Task: estimate the rVV10 result for a 2D sheet of GeSbTe (Pnna, No. 52) (1-layer).
Answer: hole mass (harmonic mean over directions) 0.618 m_e

Q: What does hybrid DFT (HSE06) give for Zr substituting for Sc in Sc2HfRh9 (P4/mmm) (1 in 8)?
A: The density of states within about 0.4 eV of the Fermi level is 0.594 states/eV per atom.